First-principles data

We ran DFT (r2SCAN) on CaF$_2$ on Si(111) with B incorporated on Si sites at the interface (0.49·10¹⁴ at./cm²) (remark: includes band bending; an idealized interface; this method failed its lab check) and found that its electron potential energy step due to the dopant, CaF$_2$ side minus Si side is 0.26 eV.

When B replacing Si at the interface between Si(111) and SiO$_2$, graded interface structure (1.95·10¹⁴ at./cm²) is calculated with DFT (r2SCAN) (remark: a nearly equal site gives another shift; includes band bending; an idealized interface; this method failed its lab check), the electron potential energy step due to the dopant, SiO$_2$ side minus Si side is 0.50 eV.

When substitutional Al at the SiO$_2$/Si(110) interface, Si site, abrupt interface model (0.8·10¹⁴ at./cm²) is calculated with DFT (r2SCAN) (remark: includes band bending; an idealized interface; this method failed its lab check), the electron potential energy step due to the dopant, SiO$_2$ side minus Si side is 0.13 eV.

We ran DFT (r2SCAN) on substitutional In at the SiO$_2$/Si(001) interface, Si site, abrupt interface model (0.42·10¹⁴ at./cm²) (remark: includes band bending; an idealized interface; this method failed its lab check) and found that its electron potential energy step due to the dopant, SiO$_2$ side minus Si side is 0.13 eV.

We ran hybrid DFT (HSE06) on substitutional As at the SiO$_2$/Si(110) interface, Si site, abrupt interface model (1.59·10¹⁴ at./cm²) (remark: a nearly equal site gives another shift; includes band bending; an idealized interface; this method failed its lab check) and found that its electron potential energy step due to the dopant, SiO$_2$ side minus Si side is -0.49 eV.

We ran hybrid DFT (HSE06) on Sb in place of Si at the interface of SiO2 on 4H-SiC(0001) (1.74×10¹⁴ per cm²) (remark: includes band bending; an idealized interface; this method failed its lab check) and found that its upward shift of the SiO$_2$ band edges relative to those of SiC caused by the dopant is 0.15 eV.

We ran hybrid DFT (HSE06) on Na as an interstitial at the interface of SiO2 on Si(110), graded model (1.59×10¹⁴ per cm²) (remark: includes band bending; an idealized interface; this method failed its lab check) and found that its electron potential energy step due to the dopant, SiO$_2$ side minus Si side is -1.80 eV.

We ran DFT (r2SCAN) on gallium impurity on the Si site at a rough Si(001)/SiO$_2$ interface (0.42·10¹⁴ at./cm²) (remark: includes band bending; an idealized interface; this method failed its lab check) and found that its electron potential energy step due to the dopant, SiO$_2$ side minus Si side is 0.30 eV.